{"formula": "In₅PtY₃", "sg": "P31m, trigonal", "case": "Zn(In) (9-fold site), 1 in every 15 substituted", "xc": "DFT-HSE06", "density of states within about 0.4 eV of the Fermi energy [states/eV per atom]": 0.251}
{"formula": "TaZrHf₂S₈", "sg": "P2/m, monoclinic", "case": "La(Hf) (site 1 of 2), 1 in every 4 substituted", "xc": "rev-vdW-DF2", "density of states within about 0.4 eV of the Fermi energy [states/eV per atom]": 0.384}